Experimentally, bulk HgS (α (cinnabar, hexagonal), P3121) has a band gap of 2.0 eV. Calculations on a (100)-oriented HgS surface (Pmmn, No. 59) (4.2 Å film) with SCAN+rVV10 yield a theoretical lowest direct band-gap energy E_dir of 1.746 eV.